Simulation summary

With DFT-r2SCAN, we obtain for Sr2Ga2SiO7 (space group P21, No. 4) an elastic constant (C46) of -0.2 GPa.
Calculations on Ruddlesden–Popper SrLa2Fe2O7 (space group I4/mmm, No. 139) with r2SCAN+U yield a nearest neighbours (Fe–O) of 1.94 Å, a nearest neighbours (La–O) of 2.35 Å and a nearest neighbours (Sr–O) of 2.76 Å.
Calculations on YCoC2 (space group Cmcm, No. 63) with DFT-r2SCAN yield a states at the Fermi level per eV per atom of its element (Y 4d) of 0.10, a states at the Fermi level per eV per atom of its element (Co 3d) of 0.21 and a states at the Fermi level per eV per atom of its element (C 2p) of 0.057.
Calculations on WNi3 (space group Pmmn, No. 59) with DFT-r2SCAN yield a states at the Fermi level of 0.63 per eV per atom.
With DFT-r2SCAN, we obtain for CaLa3O4Se3 (space group Amm2, No. 38) a mean Bader charge (Ca) of 1.57 e, a mean Bader charge (La) of 2.04 e, a mean Bader charge (O) of -1.37 e and a mean Bader charge (Se) of -0.74 e.
With DFT-r2SCAN, we obtain for CaPt2Cu3 (space group P6/mmm) an interband ε2 (0.5 eV) of 55, an interband ε2 (0.75 eV) of 52, an interband ε2 (1 eV) of 21, an interband ε2 (1.25 eV) of 17, an interband ε2 (1.5 eV) of 18 and an interband ε2 (2 eV) of 13.
Calculations on Fr2Cu2Cl5 (space group Imma, No. 74) with r2SCAN+rVV10 yield a field gradient Vzz (Fr) of -5.02 ×10²¹ V/m² and a field gradient's asymmetry (Fr) of 0.72.
With r2SCAN+rVV10, we obtain for CsKAgSb (space group P21/m) an elastic constant (C46) of 2.6 GPa.
With DFT-r2SCAN, we obtain for Au2InSb (space group R-3m, No. 166) a colour CIELAB (L*) of 91, a colour CIELAB (a*) of 0.00, a colour CIELAB (b*) of 0.00 and a colour CIELAB (C*) of 0.00.
With DFT-r2SCAN, we obtain for Ba2MgPt3Ga4 (space group P-4m2, No. 115) a states at the Fermi level per eV per atom of its element (Ba 5d) of 0.68, a states at the Fermi level per eV per atom of its element (Pt 5d) of 0.32, a states at the Fermi level per eV per atom of its element (Ga 4s) of 0.060 and a states at the Fermi level per eV per atom of its element (Ga 4p) of 0.77.
With DFT-r2SCAN, we obtain for Y3Co2Pt (space group P4/mmm, No. 123) an interband ε2 (0.5 eV) of 16, an interband ε2 (0.75 eV) of 11, an interband ε2 (1 eV) of 9.8, an interband ε2 (1.25 eV) of 12, an interband ε2 (1.5 eV) of 19 and an interband ε2 (2 eV) of 18.
Calculations on Ta2VCo9 (space group P4/mmm) with DFT-r2SCAN yield a mean Bader charge (Ta) of 1.27 e, a mean Bader charge (V) of 1.09 e and a mean Bader charge (Co) of -0.40 e.